First-principles data

We ran scalar-relativistic CCSD(T) on a neutral B atom interacting with a neutral In atom in vacuum (lowest-lying state found, unrestricted orbitals) (remark: unlike r2SCAN's) and found that its twice the total spin projection (2S_z) at 0.35 Å is 0.00.

When a N substitutional on O (N_O) in cubic MgO (Fm-3m) (charge state -1, free-carrier scattering neglected) is calculated with PBEsol (partly with r2SCAN force constants) + T-matrix and Boltzmann transport (remark: the same calculation in r2SCAN missed its lab check on dopants that give free carriers; the defect's scattering is probably a little low), the lattice thermal conductivity (LTC) with 1 × 10^17 defects/cm^3 at T = 300 K is 54.2 W/(m K), the lattice thermal conductivity κL (300 K, 1e18 defects/cm³) is 54.2 W/(m K), the lattice heat conductivity for 1 × 10¹⁹ defects per cubic centimeter at 300 K is 53.9 W/(m K), the phononic thermal conductivity at 300 K with 1 × 10²⁰ defects per cubic centimeter is 51.2 W/(m K) and the κ_lat(300 K) at a defect concentration of 1×10²¹ cm⁻³ is 39.4 W/(m K).